DFT results

TaTiGaO$_6$ [P4$_2$nm] | PBEsol+U | directionally averaged hole effective mass (harmonic mean) 1.753 m_0